With RPBE//rev-vdW-DF2, we obtain for the reaction SiFI* → SiF* + I* on Si-terminated HfSi(210) (axes b < c < a) (remark: not checked against measurements) a ΔE of reaction with adsorbates at infinite separation of 0.06 eV.
Calculations on an In atom (neighbours O at 2.03, 2.15, 2.19 and 2.25 Å; H at 1.78 Å; nearest metal Zn at 3.00 Å; 1.78 Å from the defect) at an O vacancy holding two H (charge 0; as two H on metals; the missing O was bonded to 1 In, 1 Ga and 2 Zn; nearest metals Ga at 1.8 Å, Zn at 2.1 Å, In at 2.4 Å, Zn at 2.6 Å and Ga at 3.3 Å) in amorphous phase of In-Ga-Zn-O with 1:1:4 cation stoichiometry with r2SCAN (remark: such values missed their lab check, which had only other elements; a learned potential made the glass) yield an indium-115 quadrupolar coupling C_Q of -410 MHz and an EFG tensor asymmetry of 0.82.
Calculations on CH adsorbed on Si-terminated Mo3Si(110) precovered with 11.8 N per nm² (1.35 nm² cell) with RPBE//rev-vdW-DF2 (remark: the same calculation in rev-vdW-DF2 missed its lab check on clean surfaces; the surface itself rearranges; the layer rearranges into a higher form than its reference, and a lower one may exist; the layer has a lower arrangement that the search missed; may include a further rebuilding of the surface) yield an E_f (vs. CH4(g), H2(g)) of 1.12 eV and a change in adsorption energy relative to the clean surface (positive = weaker binding) of -0.55 eV.
Calculations on the second transition state in the aqueous cleavage of the Ge-O bond of GeH2(GeH3)-OH (a cluster model of germanium) by water (3 further explicit waters, in pure water, associative path; at this point: Ge-O breaks and 2 H transfers) with B3LYP-D4/C-PCM yield a germanium–oxygen separation along the bond to the leaving group of 2.251 Å and a magnitude of the imaginary frequency ν‡ of 410 1/cm.
Calculations on an O atom (bonded to 2 Ga and 1 Zn; 2.49 Å from the defect) at an O vacancy holding one H (charge -1; as H on metal; the missing O was bonded to 3 Ga; nearest metals Ga at 1.5 Å, Ga at 1.5 Å, Ga at 1.8 Å, Ga at 3.3 Å and Ga at 3.5 Å) in amorphous Ga-Zn-O with Ga:Zn = 5:1 with HSE06 on r2SCAN geometries (remark: such values missed their lab check; a learned potential made the glass; metals trap two of the electrons) yield a ¹⁷O NMR quadrupolar coupling parameter C_Q of 6.27 MHz.
Calculations on an O atom (bonded to 3 Ga; 3.05 Å from the defect) at an O vacancy with one H 2.0 Å away (charge -1; as H on metal; the missing O was bonded to 2 Ga and 2 Zn; the metals nearest to the vacant site are Ga at 1.5 Å, Zn at 1.6 Å, Ga at 2.0 Å, Zn at 2.7 Å and Zn at 2.8 Å) in amorphous Ga-Zn-O with Ga:Zn = 2:1 with r2SCAN (remark: not checked against measurements; a learned potential made the glass; metals trap two of the electrons; without the cell's charged background, about 0.2 eV higher per unit of positive charge; with the core hole its sign may differ) yield an initial-state O 1s core-level shift (CLS) from the mean O binding energy in the defect-free film of -0.19 eV and an O 1s binding energy shift without final-state effects, relative to the same atom in the absence of the defect of -0.20 eV.
Calculations on an SnS-type monolayer of PbSnSe2 (Sn and Se above, Pb and Se below) (in a form with no polar shift, on the polar form's lattice) with PBEsol (remark: not checked against measurements) yield an energy difference ΔE relative to the polar phase of 0.19 meV per 4-atom cell.
Calculations on tetragonal P42/nmc Hf0.75Zr0.25O2 with Al substituting 6.25% of the cation sites and charge-compensating vacancies on 1.56% of the O sites (stress-free, one quasi-random Hf23Zr7Al2O63 cell) with HSE06 on r2SCAN+rVV10 geometries (remark: the same calculation in r2SCAN+rVV10 missed its lab check; the tetragonal cell is distorted, and is tetragonal only on average) yield an energy relative to the polar o-phase (Pca2_1) of 21.0 meV per formula unit.
Calculations on wurtzite-structure CdS (P6₃mc) with an I concentration of 1.2×10²¹ cm⁻³, i.e. 6.25% of the S replaced (periodic array of neutral dopants, at the undoped r2SCAN+rVV10 lattice, no spin-orbit coupling) with HSE06 on r2SCAN geometries (remark: this method missed its lab check) yield an optical effective mass along the c axis (undoped host, rigid bands, same electron concentration) of 0.460 m0 and an optical effective mass normal to c of the undoped host at the same electron density in the rigid-band approximation of 0.493 m0.
With r2SCAN, we obtain for an O atom (bonded to 2 In and 2 Zn; 3.96 Å from the defect) at interstitial H (charge -1; as H on metal; nearest metals Zn at 1.6 Å, In at 1.9 Å, Ga at 2.5 Å, Ga at 3.0 Å and Ga at 3.4 Å) in amorphous phase of In-Ga-Zn-O with 1:1:2 cation stoichiometry (remark: not checked against measurements; a learned potential made the glass; usually not the lowest form at this charge; includes a lasting rearrangement of the glass; without the cell's charged background, about 0.2 eV higher per unit of positive charge; with the core hole its sign may differ) an initial-state O 1s core-level shift (CLS) from the mean O binding energy in the defect-free film of -0.07 eV and an O 1s binding energy shift without final-state effects, relative to the same atom in the absence of the defect of -0.07 eV.
With PBEsol, we obtain for randomly placed Ag atoms on Al sites in cubic AlNi (Pm-3m) (6.1 per 100 lattice sites, or 12% of the Al sites) a d_min(Ag–Ag) of 2.80 Å, a shortest Ag–Al distance of 2.72 Å, a shortest Ag–Ni distance of 2.51 Å, a d_min(Al–Al) of 2.79 Å, a shortest Al–Ni distance of 2.35 Å and a d_min(Ni–Ni) of 2.62 Å.
With r2SCAN with a full core hole, we obtain for an O atom (of a hydroxyl; neighbours In at 2.15 Å (which has 5 O), In at 2.16 Å (5 O), In at 2.33 Å (6 O); H at 0.968 Å; 0.97 Å from the defect) at interstitial H (charge +1; as a hydroxyl; nearest metals In at 2.7 Å, In at 2.7 Å, In at 2.9 Å, Zn at 3.1 Å and In at 3.1 Å) in amorphous phase of In-Ga-Zn-O with 10:1:1 cation stoichiometry (remark: such values missed their lab check; a learned potential made the glass) an O K-edge XANES onset shift (same atom, with defect minus without) of 2.36 eV and a centre-of-gravity shift of the O K-edge absorption spectrum with respect to the same atom in the defect-free cell of 0.95 eV.
Calculations on the etch step (*Ge)2(*SiF)SiF + F(g) → (*Ge)(*SiF)SiF2 + *Ge• (F• breaking the Si-Ge back bond, from the Si side; Ge in place of two of the site's Si neighbours) on Si(100)-(2×1), with one F on each dimer atom (1.18 nm² cell) with r2SCAN+rVV10 (remark: not checked against measurements; its electronic state is in doubt) yield a reaction energy relative to the separated reactants of -3.91 eV.
Calculations on a single Nb adatom on the adsorbate-free W-terminated WC(0001) face (unreacted with the surface) with RPBE (remark: the same calculation in r2SCAN+rVV10 missed its lab check) yield a binding energy relative to the free atom (positive = bound) of 5.35 eV.
Calculations on Br-substituted rutile GeO2(110) (initially bare, 0.9 O/nm² replaced, 2 Br per O) (1.07 nm² cell) with RPBE//r2SCAN+rVV10 (remark: sensitive to the slab's thickness) yield a vacuum level shift relative to the unmodified surface, referenced to the electrostatic potential deep in the slab of -0.05 eV.
Calculations on an O–O defect pair (O_N–O_N) in hexagonal BN (at the measured lattice, charge 0, atom: B with 1 O at 1.36 Å, 1 N at 1.51 Å and 1 B at 1.70 Å, 1.4 Å from the defect) with r2SCAN ΔSCF (remark: such values missed their lab check, which had only other elements) yield a B 1s BE shift vs. pristine crystal of 0.18 eV, an initial-state contribution to the B 1s core-level shift relative to the perfect crystal of 0.33 eV and a ΔE_B(B 1s) due to final-state effects (vs. the pristine host) of -0.15 eV.
Calculations on the reaction O-SbCl2* + H2O + H2O → O-SbCl(OH)* + HCl + H2O (co-reactant's ligand exchange; following O-H* + SbCl3 → O-SbCl2* + HCl; the grafted Sb is bonded to one O of the surface) on α-cristobalite SiO2(101) with single silanols (one OH per surface Si) at 4.9 per nm² (1.63 nm² cell) with r2SCAN+rVV10 (remark: the saddle may be that of another motion) yield a ZPE correction to the activation barrier, relative to the adsorbed state of -0.07 eV and a zero-point vibrational energy (ZPVE) correction to the TS energy, relative to the separated reactants of 0.15 eV.
Calculations on a C atom (bonded to 3 H and Si; one of 3 alike) of intact adsorbed SiMe3(NH2) on pristine Cu(111) (coverage 1.14 per nm²) with RPBE ΔSCF on r2SCAN+rVV10 geometries (remark: not checked against measurements; the hole is probably overscreened in this small cell) yield a core-level C 1s binding-energy shift (relative to C bonded to 3 H and Si in gaseous SiMe3(NH2), after adding the adsorbate-free surface's work function) of -0.71 eV.
Calculations on an Au interstitial in cristobalite-like GeSe2 (I-42d) with HSE06 (remark: a lower state may be missing; spin-orbit coupling matters here, and is left out; less sure for a partly filled d or f shell; the host's gap may be too narrow; this method missed its lab check) yield a (0/+1) charge transition level above the VBM of 2.08 eV and a (0/+1) charge transition level below the CBM of 0.37 eV.
Calculations on N2O* → N2* + O* on Ru(0001) at an hfac precoverage of 1.3 nm⁻² (1.59 nm² cell, hfac: hexafluoroacetylacetonate) with harmonic transition-state theory on rev-vdW-DF2 (remark: this method missed its lab check on clean surfaces' barriers) yield a log₁₀ of the forward rate constant k_f (s⁻¹) at 200 °C of 11.3, a log₁₀ of the forward rate constant k_f (s⁻¹) at 300 °C of 11.6, a log₁₀ of the forward rate constant k_f (s⁻¹) at 400 °C of 11.7, a 300 °C reverse rate constant per site at unit coverages, log10(k/s⁻¹) of -15.2 and a log₁₀ of the reaction probability per gas-surface collision at 300 °C, without blocking by the layer of 0.0.
Calculations on t-phase HfO2 (P42/nmc) with 12.5 cation % Y filled layer by layer into adjacent cation planes stacked along [010] of the polar phase and compensating vacancies at 3.12% of the O positions (stress-free, Hf28Y4O62 cell) with r2SCAN (remark: not checked against measurements; the tetragonal cell is distorted, and is tetragonal only on average) yield an average high-frequency dielectric constant ε_∞ of 4.60.
Calculations on the aqueous cleavage of the Si-O bond of SiF3-OSiH3 (a cluster model of SiO2) by HF2⁻ (6 further explicit waters, etchant at 1 mol/L, associative path) with ωB97M-V/C-PCM//B3LYP-D4 (remark: this method missed its lab check) yield a reactant-complex free energy at 25 °C, referenced to the free reactants of 28.8 kJ mol⁻¹, a Gibbs energy of activation for TS1 measured from the separated reactants (Si-F formation and H transfer, 25 °C) of 35.3 kJ mol⁻¹, a relative Gibbs energy of intermediate 1 (adduct, 25 °C, separated reactants = 0) of -17.4 kJ mol⁻¹, a free energy of the Si–F bond-forming/H-transfer transition state TS2 at 25 °C relative to the reactants at infinite separation of 1.9 kJ mol⁻¹, a relative Gibbs energy of the adduct INT2 (25 °C, separated reactants as zero) of -25.6 kJ mol⁻¹ and a Gibbs free energy of the third intermediate (adduct) relative to the separated reactants at 25 °C of -37.4 kJ mol⁻¹.
Calculations on an additional B atom in a-Ti37Al27C36 (mean over cells, at the most stable site) with r2SCAN (remark: a most stable site has a host atom moved to another place, and a lower one may have been missed; a learned potential made the glass) yield a d_NN of B of 1.57 Å and a coordination number of B of 7.7.
Calculations on the reaction cyclo[CCHCHCHCHCH]* → CHCHCHCHCCH* on W(110) with RPBE//rev-vdW-DF2 (remark: not checked against measurements) yield a ΔE of reaction with adsorbates at infinite separation of -1.30 eV.